| Formula | Space group | Case | Functional | Calculated band gap [eV] |
|---|---|---|---|---|
| (100)-oriented thallium(I) hexafluoroantimonate surface | C2/m | 15.3 Å film | HSE12s | 5.4 |
| Sr-Ca compound Sr<sub>5</sub>Ca | P4/mmm | - | DFT-r2SCAN | 0.0 |
| BeZn3Se3S | R3m | - | DFT-PBEsol | 2.0 |
| titanium germanide TiGe | - | slab model of the (001) surface, about 9 Å thick, with Hf for the outermost Ti | WC | 0.0 |
| calcium magnesium molybdenum oxide CaMgMo<sub>2</sub>O<sub>8</sub> | P422 | - | rSCAN | 3.1 |
| lanthanum palladium antimonide LaPdSb<sub>2</sub> | - | slab model of the (100) surface, about 9 Å thick | DFT-HSE06 | 0.0 |
| La-Y-Al compound LaY<sub>4</sub>Al<sub>2</sub> | R-3m | (10-11) surface, 9.0 Å film | DFT-HSE06 | 0.0 |
| aluminum molybdenum oxide Al<sub>2</sub>MoO<sub>6</sub> | P4<sub>2</sub>/mnm | - | DFT-HSE06 | 2.3 |
| lead tin sulfide Pb<sub>3</sub>SnS<sub>4</sub> | R-3m | - | DFT-PBEsol | 0.0 |
| iridium cobalt silicide Ir<sub>3</sub>CoSi<sub>2</sub> | Pmc2<sub>1</sub> | (110) surface, 6.9 Å film | HSEsol | 0.0 |
| Ag<sub>6</sub>Te<sub>2</sub>Se<sub>6</sub>BrCl | R3m | - | DSH | 2.1 |
| Ba-Pd-Ag compound BaPd<sub>2</sub>Ag<sub>4</sub> | I4/mmm | (100) surface, 3.5 Å film | DFT-HSE06 | 0.0 |